With r2SCAN, we obtain for Mg2Co3Cu3C2 (P-4m2) (at 7.5 GPa) a volume change of -3.818 %.